Formula	Symmetry	Theory	Remark	Energy relative to the composition-weighted average of Sn$_2$GeSiO$_8$ and Zr$_2$GeSiO$_8$ in their Imm2 forms [meV/atom]
orthorhombic ZrSnGeSiO$_8$	Imm2, #44	r2SCAN	doubtful: the cell and its end members may not have kept one structure	10.51